DFT results

crystal & space group & case & method & remark & mean density of states in a window of roughly ±0.4 eV centred on EF [states/eV per atom] \\
\hline
AuCaPd & #12 & neutral palladium vacancy, 36-atom simulation cell & HSE06 & - & 0.290 \\
Al3Au2Hf2IrZr & #38 & - & HSE06 & - & 0.404 \\
AlCaIr2Nb & #119 & - & OFR2 & - & 0.717 \\
Ba2Cu3O5 & Cmmm & neutral O vacancy (site 3 of 3), 50-atom cell & HSE06 & - & 0.187 \\
NiAs-type titanium monoselenide & - & aluminum dopant on a titanium site, 1 in every 18 substituted & r2SCAN & doubtful: the cells may differ in a second way, such as a distortion that only some of them made, so their differences needn't come from the stated change & 0.751 \\
Pt9SnZn2 & #123 & neutral zinc vacancy, 24-atom simulation cell & HSE06 & - & 0.569 \\
RuV3 & #225 & neutral ruthenium vacancy, 32-atom simulation cell & r2SCAN & - & 0.895 \\
Cu3Au-type Ni3Sn & - & - & optB86b-vdW & - & 0.851 \\